DFT results

- bare ruthenium(0001), dichlorobis(cyclopentadienyl)hafnium adsorbed on a full inhibitor layer of (dimethylamino)trimethylsilane (bound by SiMe3(NMe2) → SiC5H14N* + ½ H2; 1.9 per nm²), A = 1.57 nm² per cell: transition-state theory on r2SCAN+rVV10 (remark: not checked against measurements; with estimated vibrations) log10 of the molecular desorption rate constant in s⁻¹ at 150 °C 12.2
- SiCl4 on a (2×1)-O overlayer at threefold hollows on W(110), θ_O = 1/2 ML, non-dissociative adsorption, θ = 0.88 nm⁻²: r2SCAN+rVV10 (remark: at best metastable, as a reacted form is lower in r2SCAN+rVV10) surface deformation energy 0.00 eV, adsorbate deformation energy 0.00 eV, interaction energy of adsorbate and substrate frozen in their adsorbed geometries -0.52 eV, nonlocal dispersion component of E_ads -0.41 eV, zero-point vibrational energy difference upon adsorption 0.01 eV, top harmonic vibrational wavenumber of the adsorbate 618 cm-1
- Al3Sc (space group Pm-3m), Cl trapped at a vacancy of Sc, Cl next to 12 Al, including the vacancy's formation, Cl taken from Cl2 gas, removed Sc referred to the pure element: RPBE on rescaled r2SCAN geometries (remark: not checked against measurements) solution energy without ZPE correction 3.01 eV, ZPE-corrected solution energy (ZPE from r2SCAN) 3.02 eV
- molecular O2 at an interstitial site in a-InGaZnO4 generated with a cooling rate of 270 K/ps, next to a cavity, relaxed structure at charge 0: triplet O2 bound to In through one O at 2.57 Å, second O not metal-bound, EF at CBM, vs. O2(g): HISS (remark: a learned potential made the glass; not checked against measurements, and a related check on crystals missed; without dispersion; one site in one model) formation energy of the defect in the 0 charge state 0.50 eV, formation energy of the defect in the -1 charge state -0.68 eV, formation energy of the defect in the -2 charge state -1.23 eV